Computed values

1. single Cu adatom on TiN(111), with a full layer of O in the places of the next N, and H on one O in three, unreacted with the surface: DFT-PBEsol (remark: the same calculation in r2SCAN+rVV10 missed its lab check; the intact adatom is only metastable; an idealized termination) binding energy relative to the free atom (positive = bound) 1.25 eV
2. single Cu adatom on α-cristobalite SiO2(101) with 4.9 Si-H per nm², unreacted with the surface: HSE06+D3(BJ)//r2SCAN+rVV10 (remark: the same calculation in r2SCAN+rVV10 missed its lab check) binding energy relative to the free atom (positive = bound) 0.15 eV
3. a single Sn adatom on Ru(0001), with a quarter layer of O in hcp hollows (2×2), unreacted with the surface: r2SCAN+rVV10 (remark: this method missed its lab check; the slab's magnetism may be an artefact) binding energy relative to the free atom (positive = bound) 4.26 eV
4. single Cu adatom on Si(111), with one CH3 on each top Si atom, unreacted with the surface: DFT-PBEsol (remark: the same calculation in r2SCAN+rVV10 missed its lab check; an atom lies within the surface) binding energy relative to the free atom (positive = bound) 2.62 eV
5. single Ru adatom on clean Ge(100)-p(2×2) with buckled dimers, including any reaction with the surface: r2SCAN+rVV10 (remark: this method missed its lab check; an atom lies within the surface; it reacts with the surface, and a lower structure may well be missing) binding energy relative to the free atom (positive = bound) 4.32 eV
6. Co adatom on bare GaAs(110), including any reaction with the surface: HSE06+D3(BJ)//r2SCAN+rVV10 (remark: the same calculation in r2SCAN+rVV10 missed its lab check; it reacts with the surface, and a lower structure may well be missing) binding energy relative to the free atom (positive = bound) 2.33 eV
7. single Ir adatom on clean α-Al2O3(0001), unreacted with the surface: r2SCAN+rVV10 (remark: this method missed its lab check) binding energy relative to the free atom (positive = bound) 2.21 eV
8. isolated Pt adatom on single-layer MoS2, unreacted with the surface: rev-vdW-DF2 (remark: the same calculation in r2SCAN+rVV10 missed its lab check; the program warned about an electronic state) binding energy relative to the free atom (positive = bound) 3.08 eV
9. Mn adatom on bare GaN(10-10), unreacted with the surface: DFT-PBEsol (remark: the same calculation in r2SCAN+rVV10 missed its lab check) binding energy relative to the free atom (positive = bound) 2.52 eV
10. Au/Ta(110) (single adatom), unreacted with the surface: r2SCAN+rVV10 (remark: this method missed its lab check) binding energy relative to the free atom (positive = bound) 4.76 eV
11. adsorbed Pd monomer on clean θ-TaN(0001) (Ta-terminated), unreacted with the surface: RPBE (remark: the same calculation in r2SCAN+rVV10 missed its lab check) binding energy relative to the free atom (positive = bound) 4.34 eV
12. Mn (isolated adatom) on HfO2 (monoclinic, bare (-111) face), unreacted with the surface: rev-vdW-DF2 (remark: the same calculation in r2SCAN+rVV10 missed its lab check; rests on an intact structure that is metastable against reacting with the surface) binding energy relative to the free atom (positive = bound) 1.29 eV
13. Ni adatom on bare InP(110), including any reaction with the surface: rev-vdW-DF2 (remark: the same calculation in r2SCAN+rVV10 missed its lab check; an atom lies within the surface; it reacts with the surface, and a lower structure may well be missing; the program warned about an electronic state) binding energy relative to the free atom (positive = bound) 3.90 eV
14. single Ag adatom on monolayer h-BN, unreacted with the surface: rev-vdW-DF2 (remark: the same calculation in r2SCAN+rVV10 missed its lab check) binding energy relative to the free atom (positive = bound) 0.19 eV
15. isolated Mg adatom on single-layer WSe2, unreacted with the surface: rev-vdW-DF2 (remark: the same calculation in r2SCAN+rVV10 missed its lab check) binding energy relative to the free atom (positive = bound) 0.26 eV
16. W adatom on bare ZrN(100), unreacted with the surface: RPBE (remark: the same calculation in r2SCAN+rVV10 missed its lab check) binding energy relative to the free atom (positive = bound) 3.53 eV